Computed values

1. amorphous In-Ga-O with In:Ga = 1:2, O atom (of a hydroxyl; neighbours In at 2.10 Å (which has 5 O), In at 2.15 Å (6 O); H at 0.979 Å; 0.98 Å from the defect) at interstitial H (charge -1; as a hydroxyl; nearest metals Ga at 2.5 Å, In at 2.6 Å, Ga at 2.7 Å, In at 2.7 Å and In at 3.5 Å): DFT-r2SCAN (remark: such values missed their lab check; a learned potential made the glass; metals trap two of the electrons, and in HSE06 such forms are almost never as stable as charge +1; includes a lasting rearrangement of the glass) quadrupole coupling C_Q of ¹⁷O 6.58 MHz, field-gradient asymmetry η 0.59
2. amorphous multicomponent oxide with In, Ga and Zn cations in a mole ratio of 1:3:6, O atom (bonded to 2 Ga and 1 Zn; 3.32 Å from the defect) at an O vacancy holding two H (charge +2; as one H on metal and a hydroxyl; the missing O was bonded to 1 Ga and 3 Zn; nearest metals Ga at 1.7 Å, Zn at 2.0 Å, Zn at 2.1 Å, Zn at 2.4 Å and Ga at 3.3 Å): LAK on r²SCAN geometries (remark: such values missed their lab check; a learned potential made the glass; includes a lasting rearrangement of the glass) quadrupole coupling C_Q of ¹⁷O 5.20 MHz
3. amorphous Ga2O3, O atom (bonded to 3 Ga; 2.40 Å from the defect) at interstitial H (charge -1; as H on metal; nearest metals Ga at 1.5 Å, Ga at 2.9 Å, Ga at 2.9 Å, Ga at 3.0 Å and Ga at 3.3 Å): DFT-r2SCAN (remark: such values missed their lab check; a learned potential made the glass; usually not the lowest form at this charge) quadrupole coupling C_Q of ¹⁷O 5.75 MHz, field-gradient asymmetry η 0.44
4. amorphous multicomponent oxide with In, Ga and Zn cations in a mole ratio of 1:1:2, O atom (bonded to 1 In, 1 Ga and 1 Zn at 1.82 to 2.16 Å), pristine structure from quench run 1: HSE06 on r²SCAN geometries (remark: such values missed their lab check; a learned potential made the glass; the sign means little, as η is near 1) quadrupole coupling C_Q of ¹⁷O 4.72 MHz
5. amorphous InGaZnO4, O atom (bonded to 1 In, 1 Ga and 1 Zn; 2.97 Å from the defect) at an O vacancy holding one H (charge -1; as H on metal; the missing O was bonded to 3 In and 1 Zn; nearest metals In at 2.1 Å, Zn at 2.3 Å, In at 2.5 Å, In at 2.8 Å and Ga at 3.0 Å): LAK on r²SCAN geometries (remark: such values missed their lab check; a learned potential made the glass; it may ionize in a larger cell; metals trap two of the electrons, and in HSE06 such forms are almost never as stable as charge +1; includes a lasting rearrangement of the glass) quadrupole coupling C_Q of ¹⁷O 3.79 MHz
6. amorphous In-Zn-O with In:Zn = 2:1, O atom (bonded to 2 In and 2 Zn at 2.00 to 2.19 Å), pristine structure from quench run 1: DFT-r2SCAN (remark: such values missed their lab check; a learned potential made the glass) quadrupole coupling C_Q of ¹⁷O -2.70 MHz, field-gradient asymmetry η 0.56
7. amorphous Ga-Zn-O with Ga:Zn = 2:1, O atom (bonded to 1 Ga and 2 Zn; 3.15 Å from the defect) at interstitial H (charge -1; as H on metal; nearest metals Zn at 1.6 Å, Zn at 1.7 Å, Zn at 2.4 Å, Zn at 2.8 Å and Ga at 3.5 Å): HSE06 on r²SCAN geometries (remark: such values missed their lab check; a learned potential made the glass; usually not the lowest form at this charge; includes a lasting rearrangement of the glass) quadrupole coupling C_Q of ¹⁷O 5.84 MHz
8. amorphous In-Ga oxide (In:Ga = 3:1), O atom (bonded to 3 In and 1 Ga; 2.90 Å from the defect) at an O vacancy holding one H (charge +1; as H on metal; the missing O was bonded to 3 In and 1 Ga; nearest metals In at 2.1 Å, In at 2.4 Å, In at 2.5 Å, Ga at 3.2 Å and Ga at 3.4 Å): DFT-r2SCAN (remark: such values missed their lab check; a learned potential made the glass; includes a lasting rearrangement of the glass) quadrupole coupling C_Q of ¹⁷O -3.08 MHz, field-gradient asymmetry η 0.34
9. amorphous multicomponent oxide with In, Ga and Zn cations in a mole ratio of 3:1:2, O atom (bonded to 4 In at 2.10 to 2.24 Å), pristine structure from quench run 4: r²SCAN with semicore states (remark: such values missed their lab check; a learned potential made the glass; the sign means little, as η is near 1) quadrupole coupling C_Q of ¹⁷O -1.61 MHz
10. amorphous Ga-Zn-O with Ga:Zn = 1:2, O atom (bonded to 3 Ga; 2.50 Å from the defect) at interstitial H (charge -1; as a hydroxyl; nearest metals Ga at 2.3 Å, Ga at 2.5 Å, Ga at 2.6 Å, Zn at 3.1 Å and Zn at 3.1 Å): HSE06 on r²SCAN geometries (remark: such values missed their lab check; a learned potential made the glass; metals trap two of the electrons, and in HSE06 such forms are almost never as stable as charge +1) quadrupole coupling C_Q of ¹⁷O 5.87 MHz
11. amorphous In-Ga-Zn oxide (In:Ga:Zn = 1:3:2), O atom (bonded to 2 In, 1 Ga and 1 Zn; 3.76 Å from the defect) at interstitial H (charge -1; as a hydroxyl; nearest metals Zn at 2.4 Å, In at 2.7 Å, In at 2.8 Å, Ga at 2.8 Å and Ga at 3.0 Å): DFT-r2SCAN (remark: such values missed their lab check; a learned potential made the glass; it may ionize in a larger cell; metals trap two of the electrons, and in HSE06 such forms are almost never as stable as charge +1; the sign means little, as η is near 1) quadrupole coupling C_Q of ¹⁷O -2.90 MHz, field-gradient asymmetry η 0.90
12. amorphous multicomponent oxide with In, Ga and Zn cations in a mole ratio of 4:1:1, O atom (bonded to 3 In and 1 Zn; 2.44 Å from the defect) at interstitial H (charge -1; as a hydroxyl; nearest metals In at 2.3 Å, Zn at 2.4 Å, In at 2.5 Å, Zn at 2.5 Å and In at 2.7 Å): HSE06 on r²SCAN geometries (remark: such values missed their lab check; a learned potential made the glass; it may ionize in a larger cell; metals trap two of the electrons, and in HSE06 such forms are almost never as stable as charge +1) quadrupole coupling C_Q of ¹⁷O 1.85 MHz
13. amorphous multicomponent oxide with In, Ga and Zn cations in a mole ratio of 4:2:3, O atom (bonded to 1 In, 1 Ga and 2 Zn at 1.82 to 2.26 Å), pristine structure from quench run 6: LAK on r²SCAN geometries (remark: such values missed their lab check; a learned potential made the glass) quadrupole coupling C_Q of ¹⁷O 1.70 MHz
14. amorphous multicomponent oxide with In, Ga and Zn cations in a mole ratio of 1:2:1, O atom (bonded to 1 In and 3 Ga at 1.91 to 2.58 Å), pristine structure from quench run 3: DFT-r2SCAN (remark: such values missed their lab check; a learned potential made the glass) quadrupole coupling C_Q of ¹⁷O 4.77 MHz, field-gradient asymmetry η 0.33
15. amorphous In-Zn oxide (In:Zn = 1:1), O atom (bonded to 4 In at 2.08 to 2.28 Å), defect-free, quenched sample 3: LAK on r²SCAN geometries (remark: such values missed their lab check; a learned potential made the glass) quadrupole coupling C_Q of ¹⁷O 2.19 MHz
16. amorphous In-Ga-O with In:Ga = 1:1, O atom (bonded to 2 In and 1 Ga; 1.55 Å from the defect) at interstitial H (charge -1; as a hydroxyl; nearest metals Ga at 2.4 Å, Ga at 2.4 Å, Ga at 2.6 Å, In at 2.9 Å and In at 3.1 Å): LAK on r²SCAN geometries (remark: such values missed their lab check; a learned potential made the glass; it may ionize in a larger cell; metals trap two of the electrons, and in HSE06 such forms are almost never as stable as charge +1; includes a lasting rearrangement of the glass) quadrupole coupling C_Q of ¹⁷O 3.77 MHz